First-principles data

r2SCAN meta-GGA run on Ga1 Sc1 Zn1 Zr1 in #216 finished: absorption cross section per unit volume of a small sphere in water from 400 to 700 nm = 15 μm²/μm³, absorption cross section per unit volume of a small sphere in water from 700 to 1350 nm = 3.9 μm²/μm³